Simulation summary

r²SCAN predicts that the hexagonal RbCaCO3F(11-20) surface (space group P-6m2, no. 187) (slab thickness = 5.1 Å) has an electron affinity χ of 1.13 eV. r²SCAN gives the (001) surface of AuSn5P4 (space group I4/mmm) (13.8 Å film) a surface energy σ of 0.41 J m-2. r²SCAN predicts that Ga_Sn (7-fold site) in cubic Co3Sn7 (space group Im-3m, no. 229) (1/28 substitution) has a DOS near E_F (about ±0.4 eV) of 0.389 states/eV per atom. HSE gives As_Te (site 4 of 5) in triclinic Hg5ZnSeTe5 (space group P1, no. 1) (1/15 substitution) (remark: doubtful: it includes the strain energy of another functional's geometry) a substitution energy E_sub of 1.25 eV.